Compound & Space group & Case & Method & Remark & Fermi-contact hyperfine coupling a for silicon-29 [MHz] & Anisotropic HF interaction constant b for ²⁹Si (defined by A∥ = a + 2b) [MHz] \\
\hline
monoclinic ZrO2 & P21/c & Si on Zr's site next to a vacancy of O, charge +1, spin 1/2, on the O site with 3 Zr at a mean 2.09 Å, about C1 symmetry, nucleus: Si with 4 O at 1.66 to 1.70 Å, part of the defect, 3.36 Å from the atom with the most spin & HSE06 & this charge is never the stable one; the isotropic part lacks core polarization & -4.29 & -0.30 \\
silicon-I & - & Mg interstitial (Mg$_{i}$), charge +1, spin 1/2, about Td symmetry, nucleus: Si with 4 Si at 2.34 to 2.44 Å and 1 Mg at 2.50 Å, 2.5 Å from the atom with the most spin, mean of 4 alike & DD-PBE0 on HSE06 geometries & probably depends on the cell's size; sensitive to the k-mesh; the isotropic part lacks core polarization & -32.5 & 0.30 \\
4H-silicon carbide & - & Al–Al defect pair (Al$_{Si}$–Al$_{Si}$), 4H polytype, charge 0, spin 1, on the quasi-cubic site of Si and the quasi-cubic site of Si, about Cs symmetry, nucleus: Si with 4 C at 1.86 to 1.90 Å, 3.75 Å from the atom with the most spin & HSE06 & the ground state is unsure; probably depends on the cell's size; the isotropic part lacks core polarization & 9.89 & -0.44 \\
zinc-blende Si$_{0.5}$Ge$_{0.5}$ & - & Ag-on-Si substitution (Ag$_{Si}$), an ordered alloy, charge -2, spin 1/2, about C1 symmetry, nucleus: Si with 4 Ge at 2.40 to 2.41 Å, 6.01 Å from the atom with the most spin & DD-PBE0 on HSE06 geometries & the isotropic part lacks core polarization & -22.4 & -3.93 \\
quartz (silica) & No. 154 & N–Hf defect pair (N$_{O}$–Hf$_{Si}$), charge +2, spin 1/2, about C1 symmetry, nucleus: Si with 4 O at 1.58 to 1.74 Å, 2.74 Å from the atom with the most spin & HSE06 & the isotropic part lacks core polarization & 6.27 & -1.11 \\
β-silicon nitride & - & Al–Al defect pair (Al$_{Si}$–Al$_{Si}$), charge -1, spin 1/2, about Cs symmetry, nucleus: Si with 4 N at 1.74 Å, 3.33 Å from the atom with the most spin, mean of 2 alike & PBEsol on HSE06 geometries & the isotropic part lacks core polarization & 3.62 & -0.48 \\
disilicon dinitride oxide (Si$_{2}$N$_{2}$O) & No. 36 & Cr-on-Si substitution (Cr$_{Si}$), charge -1, spin 3/2, about C1 symmetry, nucleus: Si with 1 O at 1.63 Å and 3 N at 1.68 to 1.74 Å, 3.17 Å from the atom with the most spin & r2SCAN on HSE06 geometries & the isotropic part lacks core polarization & -11.2 & -0.80 \\
zirconium silicate (ZrSiO$_{4}$) & No. 141 & Y-on-Zr substitution (Y$_{Zr}$), charge 0, spin 1/2, about C1 symmetry, nucleus: Si with 4 O at 1.60 to 1.66 Å, 1.66 Å from the atom with the most spin & PBEsol on HSE06 geometries & the defect's images may have set the spin's place; the isotropic part lacks core polarization & 16.8 & -0.60 \\
baddeleyite-type hafnium oxide & - & Sn–Si defect pair (Sn$_{Hf}$–Si$_{Hf}$), charge +1, spin 1/2, about C1 symmetry, nucleus: Si with 4 O at 1.64 to 1.67 Å, part of the defect, 2.84 Å from the atom with the most spin & r2SCAN on HSE06 geometries & the isotropic part lacks core polarization & 17.3 & -0.56 \\
hafnium silicate (HfSiO$_{4}$) & No. 141 & H–F defect pair (H$_{i}$–F$_{O}$), charge +1, spin 1/2, about C1 symmetry, nucleus: Si with 3 O at 1.60 to 1.61 Å and 1 F at 1.70 Å, 1.98 Å from the atom with the most spin & HSE06 & this charge is never the stable one; the isotropic part lacks core polarization & 23.2 & -3.52 \\